Computed values

KSnHI2 (P21/m) was studied in rVV10, where its heat of formation equals -0.9 eV atom⁻¹.